{"formula": "Gd1 O3 Sc1", "sg": "P3m1, trigonal", "xc": "SevenNet-l3i5 (machine-learned potential)", "formation energy [eV per atom]": -3.40}
{"formula": "paraelectric LiTaO3", "xc": "GGA-PBE", "formation energy [eV per atom]": -2.72, "lab value": "LiTaO3 (hexagonal, R3c): formation enthalpy -2.9418 eV/atom (298 K)"}
{"formula": "ordered In0.4Ga0.4Al0.2Sb", "sg": "R3m, rhombohedral", "xc": "GGA-PBEsol", "formation energy [eV per atom]": -0.08}
{"formula": "B3NPAs", "sg": "P3m1", "xc": "GGA-PBE", "formation energy [eV per atom]": -0.03}
{"formula": "La3 Rh2", "sg": "R-3, rhombohedral", "xc": "LAK", "remark": "doubtful: it includes the strain energy of another functional's geometry", "formation energy [eV per atom]": -0.67}
{"formula": "Hf1 Se2", "sg": "Fm-3m, cubic", "xc": "LAK", "remark": "doubtful: it includes the strain energy of another functional's geometry", "formation energy [eV per atom]": -0.97}
{"formula": "Li4WO4", "sg": "I4/m", "xc": "GGA-PBE", "formation energy [eV per atom]": -1.97}
{"formula": "In4P2BiSb", "sg": "R3m", "xc": "r²SCAN", "formation energy [eV per atom]": -0.18}
{"formula": "Pt1 Se4 W1", "sg": "P2/m, monoclinic", "xc": "DFT-LDA", "remark": "doubtful: it includes the strain energy of another functional's geometry", "formation energy [eV per atom]": -0.20}
{"formula": "Ge1 Hf2 O8 Zr1", "sg": "Pmm2, orthorhombic", "xc": "r²SCAN", "remark": "doubtful: it includes the strain energy of another functional's geometry", "formation energy [eV per atom]": -3.18}
{"formula": "ordered NaAgSe0.5Te0.5", "sg": "P4mm, tetragonal", "xc": "PET-MAD-S 1.6 (machine-learned potential)", "formation energy [eV per atom]": -0.70}
{"formula": "ordered WSi0.5Ge1.5", "sg": "Cm, monoclinic", "xc": "PET-OMat-S (machine-learned potential)", "formation energy [eV per atom]": 0.33}
{"formula": "ordered InTe0.5Se0.25S0.25", "sg": "P3m1, trigonal", "xc": "PBE+D3", "remark": "doubtful: it includes the strain energy of another functional's geometry", "formation energy [eV per atom]": -0.42}
{"formula": "InGa3Al2As6", "sg": "P3m1", "xc": "r²SCAN", "remark": "doubtful: it includes the strain energy of another functional's geometry", "formation energy [eV per atom]": -0.49}
{"formula": "SnPt2Se6", "case": "sheet", "xc": "SevenNet-0 (machine-learned potential)", "formation energy [eV per atom]": -0.37}
{"formula": "Ba2 Co1 O6 Ta1", "sg": "P4/mmm, tetragonal", "xc": "DFT-LDA", "formation energy [eV per atom]": -3.05}
{"formula": "ordered LiTa0.5Nb0.5O3", "sg": "R-3, rhombohedral", "xc": "WC", "formation energy [eV per atom]": -2.77}
{"formula": "In2NSb", "sg": "P-4m2", "xc": "r²SCAN", "formation energy [eV per atom]": 0.19}
{"formula": "Mo3 N2", "sg": "R3m, rhombohedral", "xc": "PET-OMat-S (machine-learned potential)", "formation energy [eV per atom]": -0.22}
{"formula": "ordered W0.5Mo0.5Se0.25Te1.75", "sg": "P3m1, trigonal", "xc": "vdW-DF2", "remark": "doubtful: it includes the strain energy of another functional's geometry", "formation energy [eV per atom]": 0.06}
{"formula": "MgGeAs2", "sg": "Pna21", "xc": "GGA-PBE", "formation energy [eV per atom]": -0.27}
{"formula": "Al3 As1 P2", "sg": "Imm2, orthorhombic", "xc": "r²SCAN", "remark": "doubtful: it includes the strain energy of another functional's geometry", "formation energy [eV per atom]": -0.71}
{"formula": "ordered Cd0.5Zn0.5O", "sg": "P4/mmm, tetragonal", "xc": "RPBE", "formation energy [eV per atom]": -1.18}
{"formula": "wurtzite BAs", "sg": "P63mc", "xc": "PET-OMAD-S (machine-learned potential)", "formation energy [eV per atom]": -0.01}
{"formula": "HfNbN2", "sg": "P-6m2", "xc": "DFT-LDA", "remark": "doubtful: it includes the strain energy of another functional's geometry", "formation energy [eV per atom]": -1.85}
{"formula": "Ge1 Mg2 O6 W1", "sg": "R3, rhombohedral", "xc": "GGA-PBEsol", "remark": "doubtful: it includes the strain energy of another functional's geometry", "formation energy [eV per atom]": -2.22}
{"formula": "C1 Ge1 Si2", "sg": "P3m1, trigonal", "xc": "SevenNet-0 (machine-learned potential)", "remark": "doubtful: it relaxed to a cell whose proportions differ from the given one's by over 8%", "formation energy [eV per atom]": 0.23}
{"formula": "Fe4 La1 P12", "sg": "Im-3, cubic", "xc": "GGA-PBE", "formation energy [eV per atom]": -0.64}
{"formula": "ordered Sn0.75Si0.25O2", "sg": "R-3, rhombohedral", "xc": "DFT-LDA", "formation energy [eV per atom]": -2.14}
{"formula": "Ge1 Se3 Sn2", "sg": "P-3m1, trigonal", "xc": "GGA-PBE", "formation energy [eV per atom]": -0.35}
{"formula": "CoPtGeSi", "sg": "Pm", "xc": "r²SCAN", "formation energy [eV per atom]": -0.41}
{"formula": "Bi1 O6 Pb1 Sr1 Ta1", "sg": "Amm2, orthorhombic", "case": "ordered, space group Amm2, 100% unlike pairs", "xc": "GGA-PBE", "remark": "doubtful: it includes the strain energy of another functional's geometry", "formation energy [eV per atom]": -2.05}